First-principles data

Within transition-state theory on optB88-vdW//r2SCAN+rVV10, the reaction C4H7O2* + H* → C3H8 + CO2* at a full inhibitor layer of butanoic acid (bound by nPrCOOH + OH* → C4H7O2* + H2O; 3.4 per nm²) on amorphous SiO2 with 4.1 OH per nm² (1.45 nm² cell) (remark: r2SCAN+rVV10 missed its lab check on layers' densities and losses; a higher saddle may lie on the way; one patch of a glass that a learned potential made; the slab has a lower form; with estimated vibrations) is found to have a kB T² d ln k_fwd/dT at 250 °C of 3.34 eV, a lg(k_forward/s⁻¹) at 250 °C of -18.7 and a log10 of the rate constant of the reverse reaction in s⁻¹ at 250 °C of 5.6.